Simulation summary

* orthorhombic RuIr2NbO8 (Imm2), shear strain of +3% between the [100] and [010] directions: DFT (PBEsol) DOS near E_F (about ±0.4 eV) 0.417 states/eV per atom, strain energy 0.785 meV per atom, tangential stress 0.768 GPa
* trigonal HfZrTaO6 (P-3m1), P-3m1 chemical order, 0% hetero-pairs: DFT (PBE) DOS near E_F (about ±0.4 eV) 0.171 states/eV per atom, energy relative to the P3m1 ordering -19.68 meV per atom